Calculated properties

Task: estimate the r2SCAN+rVV10 result for ZrMoSe3Te (space group P3m1, no. 156) (-1% biaxial strain in the (0001) plane).
Answer: density of electronic states g(E) within roughly 0.2 eV on either side of the Fermi level 0.367 states/eV per atom, total energy per atom referenced to zero strain 1.630 meV/atom and direction-averaged in-plane stress σip (positive for tension) -1.209 GPa